Zr substituting for Lu in LiLuPdGe (space group F-43m) (1 in 8) was studied in BEEF-vdW (remark: doubtful: it includes the strain energy of another functional's geometry), where its substitution energy equals 0.69 eV.
Within DFT-PBEsol, Pb_Al (site 1 of 2) in Al2Ga3BAs6 (space group P1) (1/4 substitution) is found to have a substitution energy of 1.99 eV.
A vanadium substitutional on Mn in RhMn4Ta (space group F-43m) (1/16 substitution) was studied in TM (remark: doubtful: it includes the strain energy of another functional's geometry), where its substitution energy equals -0.09 eV.
Ni_In in In2Au (space group Fm-3m) (1/16 substitution) was studied in r2SCAN+rVV10 (remark: doubtful), where its substitution energy equals 1.56 eV.
Within DFT-PBEsol, Y_Ba (site 1 of 2) in 6H-RuBaO3 (1/6 substitution) is found to have a substitution energy of -0.84 eV.
Cs_Ba (next to 6 Ba, 3 Pt and 4 Si) in PtBa2Si (space group Amm2) (1/16 substitution) was studied in SevenNet-l3i5 (machine-learned potential) (remark: doubtful: it relaxed to a cell whose proportions differ from the given one's by over 8%), where its substitution energy equals 0.96 eV.
Sn substituting for Ga in HfPtGa (space group P-62c) (1 in 12) was studied in DFT (LDA) (remark: doubtful: it includes the strain energy of another functional's geometry), where its substitution energy equals 0.56 eV.
As_Ge (9-fold site) in Co2NiGe2 (space group Pmma) (1/12 substitution) was studied in r2SCAN+SOC, where its substitution energy equals 0.12 eV.
Ge_Bi (site 3 of 4) in Bi4ScSbTe9 (space group Cm) (1/12 substitution) was studied in TM (remark: doubtful: it includes the strain energy of another functional's geometry), where its substitution energy equals 0.78 eV.
Rh_Ir in IrCr (space group P-6m2) (1/18 substitution) was studied in DFT-HSE06, where its substitution energy equals 0.24 eV.
Within DFT-r2SCAN, Pb_Si in thortveitite (Sc2Si2O7) (space group C2/m) (1/6 substitution) is found to have a substitution energy of 7.61 eV.
Ru substituting for Ni in O1-NiO2 (space group P-3m1) (1 in 9) was studied in r2SCAN+D3(BJ), where its substitution energy equals 0.09 eV.
N_C in Zr3C2S (space group P6_3/mmc) (1/16 substitution) was studied in SevenNet-0 (machine-learned potential), where its substitution energy equals -1.43 eV.
W_Hf in In2Pt4HfSc (space group P-6m2) (1/4 substitution) was studied in PET-OMat-S (machine-learned potential), where its substitution energy equals 3.58 eV.
Within r2SCAN+D3(BJ), Si_B in AlIn2BSb4 (space group Pmm2) (1/4 substitution) is found to have a substitution energy of -0.96 eV.
Within SOGGA, Zr substituting for Ti in gamma-TiAl (space group P4/mmm) (1 in 16) is found to have a substitution energy of 0.04 eV.
Within DFT-PBEsol, Hg_Ag in InCd2AgSe4 (space group I-42m) (1/4 substitution) is found to have a substitution energy of 0.46 eV.
Mo substituting for Nb (site 1 of 4) in Nb2AsP (space group P1) (1 in 12) was studied in r2SCAN+rVV10 (remark: doubtful: it includes the strain energy of another functional's geometry), where its substitution energy equals 1.02 eV.
Te_O in wurtzite ZnO (1/24 substitution) was studied in DFT-PBEsol, where its substitution energy equals 4.23 eV.
Within DFT-PBEsol, Ge substituting for C (site 2 of 8) in WSi7C8 (space group Pm) (1 in 16) is found to have a substitution energy of 3.82 eV.
Se_S (next to 3 Co and 1 S) in CuCo3S8 (space group R-3) (1/16 substitution) was studied in DFT-HSE06, where its substitution energy equals 0.10 eV.
Within DFT-r2SCAN, Sn_Ga (site 2 of 3) in AlGa5Sb6 (space group Pmm2) (1/10 substitution) (remark: doubtful) is found to have a substitution energy of 1.05 eV.
Se_S in Y8CTe3S3 (space group R-3m) (1/6 substitution) was studied in r2SCAN+SOC (remark: doubtful: it includes the strain energy of another functional's geometry), where its substitution energy equals 0.62 eV.
Be_Pd in PdTe2 (space group P-3m1) (1/9 substitution) was studied in AM05 (remark: doubtful: it includes the strain energy of another functional's geometry), where its substitution energy equals 1.15 eV.